Calculated properties

## methylated a-SiO₂ slab modeling SiOCH, bearing 2.8 Si-CH₃ groups and 1.4 OH groups per nm², reaction O-H* + SnCl4 → O-SnCl3* + HCl, surface cell area 1.45 nm², p = 10 Pa
transition-state theory on ωB97M-V//r2SCAN+rVV10 results
remark: r2SCAN+rVV10 missed its lab check on sticking probabilities; one patch of a glass that a learned potential made; the slab may have a lower form
Arrhenius activation energy at 250 °C, relative to the adsorbed state: 0.82 eV
log10 k_fwd (k_fwd in s⁻¹, adsorbed reactant) at 250 °C: 4.6
log10(k_−1/s⁻¹) for the reverse step at 250 °C: 8.0
log10 of the reaction probability per surface collision at 250 °C: -7.4